Simulation summary

At the r2SCAN+rVV10 level, substitutional silver on the manganese site (AgMn) in a sheet of MnCa2I6 (1 of 4 replaced) shows a workfunction of 6.4 eV.
At the PBEsol+SOC level, the (001) surface of NpAs in Fm-3m (5.7 Å film) shows a magnetic moment per atom of 1.8 μB/atom.
According to HSE06 hybrid DFT, a neutral native yttrium interstitial (Y_i) in Y2Ge3 in Immm (25-atom simulation cell, Y-rich chemical potentials) (remark: doubtful: it includes the strain energy of another functional's geometry) has a formation enthalpy of 2.1 eV.
At the r2SCAN meta-GGA level, In3P2As in Pm shows a lattice parameter along the a axis of 7.314 Å, a unit-cell edge length b of 4.225 Å, a length of lattice vector c of 10.34 Å and a conventional unit cell angle β of 90.04 °.
According to GGA-PBEsol, a neutral Pt-on-Si antisite (site 2 of 2) in LaThPt4Si4 in C2/m (30-atom cell) has a DOS within ~0.4 eV of EF of 0.526 states/eV per atom.
According to GGA-PBEsol, a neutral Pt vacancy in LaPtInGa2 in P4/nmm (30-atom cell) has a DOS within ~0.4 eV of EF of 0.431 states/eV per atom.
At the PET-OMat-S (machine-learned potential) level, CdPbSTe in R3m shows an arithmetic mean of the Voigt and Reuss shear moduli of 15.22 GPa, an E_Hill of 41.24 GPa, a single-crystal elastic constant C11 of 72.98 GPa, a single-crystal elastic constant C12 of 40.29 GPa, a single-crystal elastic constant C13 of 35.65 GPa and a single-crystal elastic constant C33 of 60.27 GPa.
According to HSE06 hybrid DFT, a (010) slab of CrNa2F4 in P21/c (slab thickness = 14.0 Å) has a CBM depth below vacuum of 1.0 eV.
At the HSE06 hybrid DFT level, the (001) surface of ScSbTe in Pnma (14.5 Å film) shows a CBM depth below vacuum of 4.2 eV.
According to r2SCAN meta-GGA, a neutral phosphorus vacancy defect (VP) (site 4 of 5) in GaIn5P5Sb in Pmm2 (24 atoms per supercell) (remark: doubtful) has a total spin moment per cell of 0.482 μ_B and a highest spin magnetic moment among all atomic sites of 0.053 μ_B.
At the HSE06 hybrid DFT level, a (110) slab of In2PBi in I-42d (slab thickness = 4.5 Å) shows a theoretical direct band gap of 2.095 eV.
According to HSE12, copper aluminum diselenide in P42/m has a theoretical band gap Eg of 4.0 eV. Experiment gives CuAlSe2 (chalcopyrite, I-42d) a band gap of 2.67 eV.
At the r2SCAN meta-GGA level, substitutional tantalum on the niobium site (TaNb) (8-fold site) in MoNb5Ti2 in I4/mmm (with 10% tantalum) shows a DOS within ~0.4 eV of EF of 1.396 states/eV per atom.
According to MACE-MPA-0 (machine-learned potential), a (110) slab of Zn3WZr4 in P4/mmm (slab thickness = 9.5 Å) has a surface energy per unit area of 1.7 J m⁻².
At the HSE06+D3 level, Sb2STe2 in R-3m shows a theoretical band gap Eg of 0.4 eV.
At the r2SCAN meta-GGA level, substitutional antimony on the germanium site (SbGe) in GeSi6C in Amm2 (1 of 4 replaced) shows a ΔE_sub of 0.9 eV.
At the GGA-PBEsol level, a neutral Ti vacancy (site 2 of 2) in Ti2VMo5N4 in Pmm2 (24-atom cell, from the pure elements) shows a formation enthalpy of 3.5 eV.
According to GGA-PBEsol, CoRb3H6 in Fm-3m has an arithmetic mean of the Voigt and Reuss shear moduli of 15.72 GPa, an E_Hill of 39.16 GPa, a single-crystal elastic constant C11 of 51.71 GPa, a single-crystal elastic constant C12 of 12.57 GPa and a single-crystal elastic constant C44 of 13.57 GPa.
At the PET-MAD-S 1.6 (machine-learned potential) level, a neutral copper vacancy defect (VCu) in CuAg6 in I4/mmm (35-atom simulation cell, Cu-rich chemical potentials) shows a formation enthalpy of 0.5 eV.
At the PET-OMAD-S (machine-learned potential) level, a (11-20) slab of Sn2Ag5Pd in P3m1 (slab thickness = 6.1 Å) shows a surface energy per unit area of 0.7 J m⁻².
At the r2SCAN meta-GGA level, the (100) surface of Mg2Au3Ag3 in Immm (9.6 Å film) shows an average nearest-neighbor distance of 2.767 Å, a geometric slab thickness excluding atomic radii of 7.574 Å and a shortest interatomic distance of 2.687 Å.
According to GGA-PBEsol, substitutional strontium on the lanthanum site (SrLa) (site 2 of 2) in ScYLa2O6 in R3 (1 of 6 replaced) has a ΔE_sub of 3.5 eV.
According to r2SCAN meta-GGA, Mg2Sc2CoPd7Ga4 in Imma (far pair) (remark: doubtful) has an energy change ΔE on forming the pair from isolated defects of 0.114 eV.
At the GGA-PBEsol level, a (100) slab of CuIrBa in C2/m (slab thickness = 21.2 Å) shows a workfunction of 2.5 eV.
According to HSE06 hybrid DFT, a neutral C vacancy in Ti3C2As in P63/mmc (48-atom cell) has a DOS within ~0.4 eV of EF of 0.353 states/eV per atom.
At the HSE06 hybrid DFT level, Pb substituting for Ge in Ge2N2O in Cmc21 (1 in 12) shows a theoretical largest energy gap near the Fermi level of 3.594 eV and a theoretical ε(lowest unoccupied) − ε(highest occupied) of 3.594 eV.
At the MEAM (force field) level, Co8V5 in R-3m shows an average volume per atom of 12 Å³/atom.
At the WC level, AgYLaMg in P4mm (remark: doubtful: it includes the strain energy of another functional's geometry) shows a formation energy from the elements of -0.2 eV/atom.
According to r2SCAN meta-GGA, Au substituting for Ni (4-fold site) in NiTeO2 in P1 (1 in 8) has a total spin moment per cell of 1 μ_B and a highest spin magnetic moment among all atomic sites of 1.534 μ_B.
At the HSE06 hybrid DFT level, substitutional sulfur on the tellurium site (STe) in GaSiTe4 in I-4 (1 of 20 replaced) (remark: doubtful: it includes the strain energy of another functional's geometry) shows a ΔE_sub of -1.0 eV.
At the r2SCAN meta-GGA level, a (100) slab of LaBS3 in P21/m (slab thickness = 10.0 Å) shows a surface energy per unit area of 0.2 J m⁻².
At the DD-RSH-CAM level, substitutional chlorine on the oxygen site (ClO) in MoK3O3F3 in R3 (1 of 12 replaced) shows a theoretical ε(lowest unoccupied) − ε(highest occupied) of 6.178 eV, a total spin moment per cell of 1 μ_B and a highest spin magnetic moment among all atomic sites of 0.811 μ_B.